{"formula": "GaLuRb2Cl6", "sg": "R-3", "xc": "GGA-PBEsol", "mean clamped-ion dielectric constant": 3.213, "n_avg (long-wavelength limit, mean over directions)": 1.792, "extraordinary minus ordinary refractive index": -0.031}
{"formula": "SnY2CaC", "sg": "P4/mmm", "xc": "rSCAN", "E_form [eV atom⁻¹]": -0.71}